1. BiGaTeO₆(0001) (space group P312): r²SCAN surface energy 0.77 J/m²
2. Al₆C₃N₂(0001) (space group R3̄m): r²SCAN surface energy 1.17 J/m²
3. Ba₅Nb₂O₉(O₂) (space group C2/c), (0 2 1) surface: r2SCAN+rVV10 surface energy 1.00 J/m²
4. monoclinic UFeGe(0 0 1): r²SCAN surface energy 1.47 J/m²
5. Zr₃Si(2 1 1) (space group P4₂/n): r²SCAN surface energy 1.97 J/m²
6. CaMgF₄(1 0 0) (space group Cmc2₁): r2SCAN+rVV10 surface energy 0.88 J/m²
7. Mg2HgZnS4 (space group I-42m), (102) surface: r²SCAN surface energy 0.53 J/m²
8. CdI2-type vanadium(II) chloride(0001): r2SCAN+rVV10 surface energy 0.12 J/m²
9. YNiZn(0001) (space group P6̄2m), treated as non-magnetic: r²SCAN surface energy 1.43 J/m²
10. Sr₂SnBi₂(1 1 2) (space group Immm): r2SCAN+rVV10 surface energy 0.59 J/m²
11. ScNbGe(0 0 1) (space group P4/nmm): r²SCAN surface energy 1.13 J/m²
12. In₃AsSe₃(1 0 1̄) (space group Cm): r2SCAN+rVV10 surface energy 0.60 J/m²
13. Ni₂MnGa(1 0 0) (space group I4/mmm): r²SCAN surface energy 1.92 J/m²
14. pyrochlore cadmium pyrotantalate(1 1 1): r²SCAN surface energy 1.38 J/m²
15. Cd2ZnO3 (space group Imm2), (100) surface: r²SCAN surface energy 0.92 J/m²
16. Ni₆SiAs(0 0 1) (space group P4/mmm), treated as non-magnetic: r²SCAN surface energy 1.74 J/m²